Calculated properties

PtNiGeSi (Pmc21) | PBE (remark: without LO-TO splitting) | maximum zone-center phonon frequency (no LO-TO splitting) 341 cm⁻¹